- rock-salt ScP in Fm-3m: r²SCAN net moment 0.00 μB/atom